First-principles data

DFT (r2SCAN) run on CoCu₅Ni₂ in No. 139 finished: average volume per atom = 11 Å³ per atom
DFT (r2SCAN) run on TiNiCuAl in P-3m1 finished: average volume per atom = 13 Å³ per atom
DFT-PBEsol run on Sb₂Sc₄SeSn in No. 121 finished: average volume per atom = 33 Å³ per atom
HSEsol run on SSb₄Sc₅ in No. 139 finished: average volume per atom = 23 Å³ per atom